Simulation summary

formula  symmetry  system  method  remark  result
Al<sub>2</sub>PAs(11-20) surface  P3m1  5.9-Å-thick slab  r²SCAN  doubtful: it includes the strain energy of another functional's geometry  surface energy 0.91 J/m²
CdZnTe<sub>2</sub>  -  slab cut parallel to the (11-20) plane, approximately 9 Å thick, {110} in cubic notation, with selenium replacing the outermost tellurium  PBEsol  -  electron affinity 3.95 eV
Zr<sub>2</sub>TeSe<sub>3</sub>  -  2D sheet  HSE06  doubtful: it includes the strain energy of another functional's geometry  energy of mixing from ZrTe2 and ZrSe2 as such sheets 16.52 meV/atom
ZnSnAs<sub>2</sub>(11-20) surface  P3m1  4.2-Å-thick slab  PBE  -  mean distance to the nearest neighbour 2.476 Å; distance between the film's outermost nuclei 2.739 Å; shortest distance between two atoms 2.418 Å
In<sub>2</sub>BAlN<sub>4</sub>(100) surface  I-4  4.6-Å-thick slab  revPBE+D3(BJ)  doubtful: it includes the strain energy of another functional's geometry  surface energy 2.01 J/m²
SrLaCuO<sub>4</sub>  I4mm  -  r²SCAN  doubtful: it includes the strain energy of another functional's geometry  energy of formation -2.46 eV per atom
Zr<sub>2</sub>TiNb<sub>3</sub>  P-6m2  -  PET-OMAD-S (machine-learned potential)  -  energy of formation 0.17 eV per atom
Hf<sub>2</sub>Zr<sub>3</sub>C<sub>2</sub>N<sub>3</sub>(010) surface  Immm  4.6-Å-thick slab  PET-OMAD-S (machine-learned potential)  -  surface energy 1.60 J/m²